| Formula | System | Functional | Remark | Electric quadrupole coupling constant C_Q of the O-17 nucleus [MHz] |
|---|---|---|---|---|
| low-density amorphous structure of InGaZnO₄ at 5.53 grams per cubic centimetre | O atom (bonded to 1 In, 1 Ga and 1 Zn; 3.52 Å from the defect) at interstitial H (charge +1; as a hydroxyl; nearest metals Zn at 2.5 Å, Zn at 2.5 Å, In at 2.8 Å, Zn at 3.4 Å and In at 3.5 Å) | LAK on r2SCAN geometries | such values missed their lab check; a learned potential made the glass | 5.36 |